Simulation summary

## Bi2Au9La in R-3m, No. 166
r2SCAN results
average volume of lanthanum atoms by Bader partitioning: 22.2 Å^3
average volume of gold atoms by Bader partitioning: 20.4 Å^3
average volume of bismuth atoms by Bader partitioning: 25.2 Å^3

## Co3Ca in R-3m, No. 166
r2SCAN results
3d orbital population per Co atom (occupied states): 7.8
occupied Co 3d band center relative to the Fermi level: -2.55 eV